First-principles data

additional F adatom on Ir(111) already carrying 13.6 F atoms/nm², lateral cell area: 1.03 nm² | rev-vdW-DF2 | Bader net charge Q_ads: -0.44 e | work-function difference between the surface with and without the adsorbate: 0.10 eV | highest harmonic wavenumber of the adsorbate: 577 cm⁻¹
diamond cubic Si (Fd-3m), complex formed by substitutional C and substitutional Pt, charge 0, C3v symmetry, atom: the defect's C, with 3 Si and 1 Pt as neighbours | r²SCAN | maximum eigenvalue of the atom's 3×3 on-site Hessian block (all other atoms frozen): 14.7 eV/Å² | on-site force constant along the intermediate principal axis (all other atoms fixed): 13.9 eV/Å² | smallest eigenvalue of the on-site force-constant matrix with all other atoms held fixed: 11.6 eV/Å²
gaseous Ca(allyl), name: (allyl)calcium | ωB97X-D3(BJ) | minimum Ca–C distance between central atom and ligand: 2.528 Å | longest centre–ligand distance r_max(Ca–C): 2.554 Å
hydroxylated monoclinic HfO2(-111) surface (2.3 terminal OH/nm², 2.3 bridging OH/nm²), C atom (in C7H9Ru; bonded to 2 H and 2 C) of the adsorbed product of the step O-H* + Ru(EtCp)2 → O-Ru(EtCp)* + EtCpH, 0.76 nm⁻² coverage | r²SCAN ΔSCF on r²SCAN+rVV10 geometries (remark: its lab check passed, but had no case like this; the product may have lower forms) | C 1s core ionization energy (relative to the vacuum level of the surface with no adsorbate, calibrated using one experimental peak): 290.27 eV
amorphous WO3 with 4.1 OH per nm² (a model of tungsten's native oxide), reaction O-H* + MoO2Cl2 → O-MoOCl2(OH)*, 1.46 nm² cell | r²SCAN+rVV10 (remark: one patch of a glass that a learned potential made) | length of the new H-O bond in the product: 0.97 Å | length of the new Mo-O bond in the product: 2.23 Å
reduced-density amorphous InGaZnO4 (ρ = 5.53 g cm⁻³), O atom (bonded to 1 In and 3 Zn; 3.23 Å from the defect) at interstitial H (charge -1; as H on metal; nearest metals Zn at 1.7 Å, Zn at 1.7 Å, Ga at 3.3 Å, Zn at 3.5 Å and In at 3.7 Å) | r²SCAN (remark: such values missed their lab check; a learned potential made the glass; usually not the lowest form at this charge) | C_Q(¹⁷O): 2.37 MHz | asymmetry η_Q of the quadrupole coupling tensor: 0.15
dissociation of adsorbed CH2C into adsorbed CHC and H on Cu(111) | harmonic transition-state theory on rev-vdW-DF2 (remark: this method missed its lab check on barriers) | lg(k_fwd/s⁻¹) at 200 °C: 1.8 | lg(k_fwd/s⁻¹) at 300 °C: 3.7 | lg(k_fwd/s⁻¹) at 400 °C: 5.1 | log₁₀(k_−1/s⁻¹), reverse step, per site with θ = 1 for each reacting adsorbate, T = 300 °C: 6.1
Ru(0001) (clean surface), full inhibitor layer of hexamethyldisilazane (bound by SiMe3(NHSiMe3) → Si2C6H18N* + ½ H2), 1.57 nm² supercell, coverage of 1.9 molecules/nm² | optB88-vdW//r²SCAN+rVV10 (remark: r2SCAN+rVV10 missed its lab check on layers' densities and losses) | mean energy of reaction per molecule: -1.08 eV | reaction energy of putting back the most weakly held molecule: -1.17 eV
Ti-alloyed polar Pca2₁ Hf0.5Zr0.5O2 with Ti on 9.38% of cation sites, zero stress, one Zr15Hf14Ti3O64 special quasirandom structure (SQS) | r²SCAN+rVV10 (remark: not checked against measurements) | lattice constant a: 5.251 Å | unit-cell edge b: 5.009 Å | c-axis length: 5.046 Å
isolated F⁰–Ba⁰ atom pair, lowest-lying state found, unrestricted orbitals | scalar-relativistic Hartree-Fock (remark: unlike r2SCAN's) | number of spin-up minus spin-down electrons with the atoms 0.6 Å apart: 3
W(110), with half a layer of O in threefold hollows (2×1), butanethiol adsorbed, 1.13 nm² cell | transition-state theory on r²SCAN+rVV10 (remark: not checked against measurements) | Arrhenius activation energy for molecular desorption (250 °C): 1.29 eV | lg(A/s⁻¹) for desorption of the undissociated molecule, T = 250 °C: 17.8 | log10 of the rate coefficient for molecular desorption in s⁻¹ at 150 °C: 2.4 | log10 of the rate coefficient for molecular desorption in s⁻¹ at 250 °C: 5.3 | log10 of the rate coefficient for molecular desorption in s⁻¹ at 350 °C: 7.3 | log10 of the rate coefficient for molecular desorption in s⁻¹ at 450 °C: 8.7
amorphous Ta2O5 with 4.7 OH per 100 Å² of surface, reaction O-H* + HfCl4 → O-HfCl3* + HCl at a full inhibitor layer of ethanol (bound by EtOH + OH* → C2H5O* + H2O; 4.7 per nm²), less one molecule per cell,, supercell area 1.27 nm², p_gas = 10 Pa | transition-state theory on HSE06-D3(BJ)//r²SCAN+rVV10 (remark: not checked against measurements; one patch of a glass that a learned potential made; the slab has a lower form; with estimated vibrations) | Arrhenius activation energy for reaction from the adsorbed state (250 °C): 0.33 eV | log10 of the first-order rate constant for reaction of the adsorbed species, in s⁻¹, at 250 °C: 9.9 | base-10 logarithm of the reverse rate coefficient in s⁻¹ at 250 °C: 8.0 | log10 of the reaction probability at 250 °C: 0.0